First-principles data

At the HSE06 on r2SCAN geometries level, an O atom (bonded to 1 In, 1 Ga and 2 Zn; to 1 In, 1 Ga and 1 Zn without the defect; 3.18 Å from the defect) at an O vacancy (charge 0; the missing O was bonded to 2 Ga and 1 Zn; nearest metals Zn at 1.4 Å, Ga at 1.6 Å, Ga at 2.6 Å, Ga at 3.2 Å and Zn at 3.5 Å) in InGaZnO4 (amorphous, quench rate = 3 K/ps) (remark: such values missed their lab check; a learned potential made the glass; the sign means little, as η is near 1) shows a C_Q (e²qQ/h) of ¹⁷O of -2.87 MHz.